First-principles data

- Lu3CuO6 (P-1), +2% uniaxial strain along [100]: vdW-DF-C09 computed band gap 0.45 eV
- In5GaSe3S3 (P3m1, trigonal), +1.5% biaxial strain in the (0001) plane: r²SCAN+D3(BJ) computed band gap 0.70 eV
- SrSnF6 (R-3m, rhombohedral): RS-DDH computed band gap 10.08 eV
- HfTiInAl (P4mm, tetragonal): LDA computed band gap 0.00 eV
- GeAsSe (Pnna, orthorhombic), +3% biaxial strain in the (001) plane: r²SCAN+D3(BJ) computed band gap 1.49 eV
- Ti5MoCo4 (P4/mmm, tetragonal), +0.75% biaxial strain in the (110) plane: HSE06 computed band gap 0.00 eV
- RuGe2 (C2/m, monoclinic): HSE06 (remark: doubtful) computed band gap 0.26 eV
- Al3InAs4 (P-43m, cubic), at 6 GPa: HSE06 computed band gap 2.14 eV
- Mg2SO (Cmmm): r2SCAN computed band gap 2.81 eV
- Cu2MgSiS3Te (Cm): HISS computed band gap 2.66 eV
- CaTl2I4 (C2/m, monoclinic): HSE06 (remark: doubtful: the cell's symmetry or starting geometry may have kept it from a lower structure) computed band gap 3.15 eV
- V3N2 (R-3c), on the lattice of Nb3N2: HSE06 computed band gap 0.00 eV
- PbGe (P63mc, hexagonal): r²SCAN+SOC computed band gap 0.00 eV
- BaRhAl4Si2 (P4/mmm): r2SCAN computed band gap 0.00 eV
- RbCa2Cl5 (Immm, orthorhombic), at 3 GPa: HSE06 computed band gap 6.11 eV
- ZrSc2Pt3Pd3In3 (Imm2, orthorhombic), -2% biaxial strain in the (100) plane: HSE06 computed band gap 0.00 eV
- BaLaPd2 (P4/mmm, tetragonal): HSE06 computed band gap 0.00 eV
- monoclinic Ba2BiSbO6: r2SCAN computed band gap 2.28 eV
- CrAl4 (Im-3m, cubic): LAK computed band gap 0.00 eV
- RbK2Cu3Cl6 (C2/m, monoclinic): HSE06 computed band gap 4.76 eV
- Au4H4SeS3 (Cm, monoclinic), -2.4% biaxial strain in the (100) plane: HSE06+D3(BJ) computed band gap 2.08 eV
- Cd2Hg3SSe4 (R3m, rhombohedral): r²SCAN+rVV10 computed band gap 0.00 eV
- AgInS2O8 (C2/m, monoclinic): HSE06 computed band gap 4.48 eV
- NaScPb2O6 (R3, rhombohedral), +0.5% biaxial strain in the (10-10) plane: HSE06 computed band gap 1.97 eV